At the r²SCAN on HSE06 geometries level, Ca on Ga's site next to Li on Ga's site in wurtzite GaN (P63mc) (charge -2, spin 1/2, about Cs symmetry) shows an integrated spin density summed over all Ca sites of 0.04 electrons, an integrated spin density summed over all Ga sites of -0.01 electrons, an integrated spin density summed over all Li sites of 0.00 electrons and an integrated spin density summed over all N sites of 0.97 electrons.

According to ωB97X-D3(BJ), gaseous MoO((CH3)3CNH)Cl2 has a μ_tot of 5.68 D.

According to rev-vdW-DF2, the band of the Ge-Si stretch of SiH3 bonded to Ge (one mode per cell) at the reacting site after the step SiH4(g) → SiH3* + H* (at the two atoms of one dimer (bare Ge and bare Ge)) on Ge(001)-(2×1) slab with the remaining surface sites passivated by chlorine (cell area 2.6 nm²) (remark: the product may have lower forms) has a ν̃_harm of 327 cm-1.

At the optB88-vdW//rev-vdW-DF2 level, SiH2F2(ads) → SiHF2(ads) + H(ads) on the Rh(100) surface (remark: the same calculation in rev-vdW-DF2 missed its lab check; it probably has a faster way to split; no saddle was found on the path; a reactant or product has no intact minimum) shows an E_max(proposed path) − E(gas-phase reactant) of -0.27 eV.

According to r²SCAN, a defect pair of a tin-on-gallium substitution and a carbon-on-arsenic substitution in cubic GaAs (charge state 0, C_3v symmetry) has a mean C–Ga distance over 3 neighbors of the defect C atom in a 64-site cell with one k-point of 2.065 angstrom and a net spin magnetic moment of 0 Bohr magnetons.

According to B3LYP-D4/C-PCM, the first transition state of V-O bond breaking in the wet etching of V2O5 by aqueous HF2⁻ (cluster model VO(OH)2-OVO(OH)2) (3 further explicit waters, etchant at 1 mol/L, a path on which the metal first binds the new group; at this point: V-F forms and H transfer) has an imaginary-mode frequency ν_i (magnitude) of 69 cm-1 and an incipient V–F bond length of 2.602 angstrom.

According to HSE06 on r²SCAN geometries, an O atom (bonded to 2 In and 1 Ga at 1.83 to 2.22 Å) in amorphous mixed oxide of indium, gallium and zinc in the atomic proportions 3:2:1 (quenched, defect-free, sample ID 3) (remark: such values missed their lab check; a learned potential made the glass) has a ¹⁷O NMR quadrupolar coupling parameter C_Q of 4.23 MHz.

According to optB88-vdW//rev-vdW-DF2, Ni(CH2CHCH2)2 adsorbed on Ni/Si-terminated NiSi(010) (axes b < a < c) (remark: the same calculation in rev-vdW-DF2 missed its lab check on binding energies; some starts fell apart, so it may be short-lived) has a harmonic Gibbs free energy of adsorption at 10 Pa and 200 °C of -1.89 eV, a harmonic Gibbs free energy of adsorption at 10 Pa and 300 °C of -1.58 eV and a harmonic Gibbs free energy of adsorption at 10 Pa and 400 °C of -1.28 eV.

At the r²SCAN+rVV10 level, the etch step (*Ge)(*Si)GeCl2 + Cl(g) → (*Si)GeCl3 + *Ge• (Cl• breaking the Ge-Ge back bond; once the site has reacted with 1 Cl2) on Si0.5Ge0.5(100)-(2×1) with one Cl per dimer atom (at a site where one Ge atom starts bonded to Cl at 2.18, Cl at 2.27, Si at 2.44, Ge at 2.53 Å, 1.22 nm² cell) (remark: includes the strain of a crowded layer; one random arrangement of the alloy) shows a bond distance of the new Ge–Cl bond in the final state of 2.15 angstrom.

At the rev-vdW-DF2 level, the reaction Mo(N(CH3)2)4* → Mo(CH3NCH2)(N(CH3)2)3* + H* on Si-terminated Mo5Si3(110) shows a carbon-hydrogen distance in the activated complex (bond being broken) of 1.61 angstrom, a ν_imag of the transition state (magnitude, slab frozen) of 957 cm-1, a net Bader charge of the adsorbate at the transition state of -1.06 e and a ΔZPE‡ (forward) of -0.18 eV.

At the LC-ωPBE-D3(BJ)/SMD//B3LYP-D4 with no outer waters level, the ligand exchange [Ti(H3SiO4)(OH)5]²⁻ + H4SiO4 → [TiO(H3SiO4)2(OH)2]²⁻ + 2 H2O in water (ligand, in any protonation state: silicate) (remark: not checked against measurements, and ωB97M-V/SMD's mean absolute error on binding constants is 9.3 log units) shows a base-10 logarithm of the equilibrium constant at 25 °C of 10.6.

At the DFT-LDA level, FE o-phase HfO2 (Pca2_1) containing clusters of adjacent substitutional Y atoms (12.5% of cations) and compensating O vacancies (3.12% of O sites) (Pbcm-mediated uniform switching, O displaced through the metal planes, Hf28Y4O62 supercell, no external stress) (remark: the same calculation in r2SCAN+rVV10 missed its lab check; real films switch at far lower fields) shows an intrinsic coercive field for forward switching, from the steepest slope of the energy path of 23.0 MV/cm and an intrinsic coercive field from the maximum slope of the switching path, backward of 34.2 MV/cm.

According to DD-r²SCAN + one-dimensional multiphonon theory with HSE06 coupling, a bismuth-on-zirconium substitution in m-ZrO2 (total spin moment of 0 μB in the +1 charge state and 1 μB in the 0 charge state) (remark: one charge is never the lowest (negative U); the host also self-traps holes; other routes probably dominate; depends on where the coupling is taken; such values missed their lab check badly, and real capture can be far faster) has a hole capture cross-section σ_p at room temperature via direct multiphonon emission, defect charge q = 0 before capture of 1.3e-21 cm².

According to r²SCAN, a Zn atom (bonded to 5 O; 3.48 Å from the defect) at an O vacancy (charge +2; the missing O was bonded to 2 In and 2 Zn; nearest metals Zn at 2.1 Å, In at 2.2 Å, In at 2.3 Å, Zn at 2.4 Å and Zn at 3.2 Å) in amorphous In-Ga-Zn oxide (In:Ga:Zn = 5:1:6) (remark: such values missed their lab check; a learned potential made the glass) has a ⁶⁷Zn quadrupole coupling constant (C_Q) of 10.9 MHz and an EFG asymmetry parameter η of 0.24.

At the HSE level, a rhenium-on-aluminum substitution in sapphire (Al2O3) (charge +2, spin 1, about C1 symmetry, nucleus: O with 1 Re at 1.90 Å and 3 Al at 1.90 to 2.11 Å, 1.9 Å from the atom with the most spin) (remark: the sign means little, as η is near 1) shows a ¹⁷O NQCC of 3.02 MHz and an EFG asymmetry parameter η of 0.90.

According to r²SCAN ΔSCF, an O atom (neighbours Zn at 1.95 Å (which has 5 O), In at 2.10 Å (6 O), In at 2.22 Å (5 O), In at 2.35 Å (6 O); 2.48 Å from the defect) at interstitial H (charge -1; as H on metal; nearest metals In at 1.9 Å, In at 2.0 Å, Ga at 3.0 Å, Ga at 3.2 Å and In at 3.4 Å) in amorphous mixed oxide of indium, gallium and zinc in the atomic proportions 2:3:1 (remark: not checked against measurements; a learned potential made the glass; the structure isn't a minimum in HSE06; usually not the lowest form at this charge; without the cell's charged background, about 0.2 eV higher per unit of positive charge) has a ΔE_B(O 1s) with respect to the pristine-film O average of -0.51 eV.

At the HSE06 on r²SCAN geometries level, an O atom (bonded to 1 In, 1 Ga and 1 Zn at 1.83 to 2.24 Å) in amorphous mixed oxide of indium, gallium and zinc in the atomic proportions 1:3:2 (quenched, defect-free, sample ID 8) (remark: such values missed their lab check; a learned potential made the glass) shows a ¹⁷O NMR quadrupolar coupling parameter C_Q of -5.35 MHz.

According to HSE, nitrogen vacancy near the interface of silicon (001) with Si2N2O (at a depth of 3.3 Å in amorphous Si2N2O from interface 1, 3-fold coordinated by Si) (remark: one site in one model) has an integrated spin density in charge state -1 of 0.00 Bohr magnetons and a shortest Si–Si internuclear distance across the vacancy with defect charge q = -1 of 2.39 angstrom.

At the LAK ΔSCF on r²SCAN geometries level, an In atom (neighbours O at 2.10, 2.10, 2.14 and 2.16 Å; H at 1.86 Å; nearest metal In at 3.10 Å; 1.86 Å from the defect) at interstitial H (charge -1; as H on metal; nearest metals In at 1.9 Å, In at 2.0 Å, Ga at 3.2 Å, Ga at 3.2 Å and In at 3.5 Å) in a-In-Ga-O (cation ratio In:Ga = 1:2) (remark: not checked against measurements; a learned potential made the glass; usually not the lowest form at this charge; includes a lasting rearrangement of the glass; without the cell's charged background, about 0.2 eV higher per unit of positive charge) shows a ΔE_B(In 3d) with respect to the pristine-film In average of 0.24 eV.

At the rev-vdW-DF2 level, the elementary step Si2H6* → SiH3SiH2* + H* on the Co/Si-terminated CoSi(100) surface precovered by 3.2 Me-amd nm⁻² (1.56 nm² cell, Me-amd: N,N'-dimethylacetamidinate) (remark: this method missed its lab check on clean surfaces' barriers; the layer rearranges into a lower form than its reference; the layer has a lower arrangement that the search missed) shows an activation barrier for the back reaction starting from separately adsorbed products of 0.14 eV.

According to harmonic transition-state theory on RPBE//rev-vdW-DF2, the reaction CCHCH2CHC* → CCHCHCHC* + H* on Pt(111) has a lg(k_fwd/s⁻¹) at 200 °C of 1.3, a lg(k_fwd/s⁻¹) at 300 °C of 3.4, a lg(k_fwd/s⁻¹) at 400 °C of 4.9 and a log10 of the reverse rate constant in s⁻¹ at 300 °C, per site at unit coverages of 1.0.

At the RPBE level, P diffusion along the (21-31) twin boundary in hcp Ru (remark: the same calculation in r2SCAN missed its lab check; may depend on the cell's width) shows a change in diffusion activation energy from bulk to boundary (direction of lowest activation energy) of -1.97 eV and a minimum Q_gb plus segregation energy, relative to lattice diffusion of -3.92 eV.

According to rev-vdW-DF2, the band of the symmetric Si-H stretch of SiH2 bonded to C and Si (one mode per cell) at the reacting site after the step SiH3CH3(g) → SiH2CH3* + H* (at an adatom and the nearest rest atom (bare Si and bare Si)) on clean, adatom-reconstructed silicon(111)-2×2 surface (cell area 1.5 nm²) (remark: not checked against measurements; the product may have lower forms) has an absolute IR intensity A per cell (E-field perpendicular to the surface) of 7.5 km/mol.

At the DD-PBE0 level, interstitial H in amorphous In-Ge oxide (In:Ge = 5:1) (155-atom sample no. 3) (remark: a learned potential made the glass; the activation energy is too high, to judge by measurements on In-Ga-Zn oxides) shows a long-range migration barrier from the lowest-energy site, charge state +1 of 1.24 eV.

At the r²SCAN+rVV10 level, the reaction O-GeF3* + H2O → O-GeF2(OH)* + HF (co-reactant's ligand exchange; following O-H* + GeF4 → O-GeF3* + HF; the grafted Ge is bonded to one O of the surface) on OH-terminated α-cristobalite SiO2(101) with 4.9 OH nm⁻² as single silanols (1.63 nm² supercell) shows a transition-state ν_imag (lower bound) of 446 cm-1.

According to harmonic transition-state theory on r²SCAN+rVV10//rev-vdW-DF2, cyclo[CCH(O)CHCHCH]_ads → cyclo[C(O)CCHCHCH]_ads + H_ads at the copper (111) surface (remark: the same calculation in rev-vdW-DF2 missed its lab check on barriers) has a lg(k_fwd/s⁻¹) at 200 °C of 10.3, a lg(k_fwd/s⁻¹) at 300 °C of 10.8, a lg(k_fwd/s⁻¹) at 400 °C of 11.2 and a log10 of the reverse rate constant in s⁻¹ at 300 °C, per site at unit coverages of 5.8.

According to HSE06 on r²SCAN+rVV10 geometries, strontium-doped tetragonal Hf0.25Zr0.75O2 (space group P42/nmc) with Sr on 6.25% of its cation sites and compensating vacancies on 3.12% of its O sites (0 GPa, Zr23Hf7Sr2O62 quasirandom supercell, single configuration) (remark: not checked against measurements; the tetragonal cell is distorted, and is tetragonal only on average; nearer to cubic than to tetragonal) has a HOMO energy relative to the polar Pca2_1 phase, anion-aligned of -0.08 eV and a conduction band edge relative to that of the polar Pca21 phase, with levels aligned at the anions of 0.46 eV.

At the HSE06 on r²SCAN geometries level, an O atom (bonded to 2 Ga and 1 Zn; 2.93 Å from the defect) at an O vacancy holding one H (charge -1; as H on metal; the missing O was bonded to 2 Ga and 2 Zn; nearest metals Ga at 1.6 Å, Ga at 2.1 Å, Zn at 2.4 Å, Zn at 3.3 Å and Zn at 3.4 Å) in a-Ga-Zn-O (cation ratio Ga:Zn = 2:1) (remark: such values missed their lab check; a learned potential made the glass; metals trap two of the electrons; includes a lasting rearrangement of the glass) shows a ¹⁷O NMR quadrupolar coupling parameter C_Q of 5.68 MHz.

At the r²SCAN level, a Ga atom (neighbours O at 1.84, 1.87 and 1.89 Å; nearest metal Zn at 2.57 Å; 2.09 Å from the defect) with the most spin in its sphere at an O vacancy (charge +1; the missing O was bonded to 2 Ga and 1 Zn; nearest metals Zn at 1.4 Å, Ga at 2.1 Å, Ga at 2.5 Å, Ga at 2.7 Å and Ga at 3.3 Å) in a-Ga-Zn-O (cation ratio Ga:Zn = 1:2) (remark: not checked against measurements; a learned potential made the glass; this method's Ga and In couplings were 30 to 70% too small in two measured radicals; the isotropic part lacks core polarization; this form is never the stable one in HSE06) shows an isotropic hyperfine coupling a_iso of gallium-69 of 1821 MHz, a ⁶⁹Ga hyperfine tensor principal component with the smallest absolute value of 1745 MHz, an intermediate-magnitude principal value of the ⁶⁹Ga hyperfine tensor of 1746 MHz and a ⁶⁹Ga HFC tensor principal value of greatest magnitude of 1972 MHz.

At the rev-vdW-DF2 level, Al(C2H5)I2(ads) → Al(C2H5)I(ads) + I(ads) on Al/Cu-terminated θ-CuAl2(101) shows an aluminum-iodine distance in the activated complex (bond being broken) of 3.12 angstrom, a ν_imag of the transition state (magnitude, slab frozen) of 19 cm-1, a net Bader charge of the adsorbate at the transition state of -0.18 e and a ΔZPE‡ (forward) of 0.00 eV.

According to rev-vdW-DF2//r²SCAN+rVV10, the reaction NH3(g) → N(surface) + 3/2 H2(g) on N adsorbed on clean NiAl(110), coverage 4.3 nm⁻² (0.92 nm² surface cell) (remark: r2SCAN+rVV10 missed its lab check; a rebuilt layer, which a real surface needn't reach) has a mean energy of reaction for building up this coverage from zero of 0.51 eV.

According to r²SCAN, Os (P63/mmc) (under [10-10] uniaxial tensile stress) (remark: past the first instability in r2SCAN) has a volumetric strain at a tensile strain of 15% of 8.6 %, a volumetric strain at a tensile strain of 17.5% of 9.8 % and a volumetric strain at a tensile strain of 20% of 10.9 %.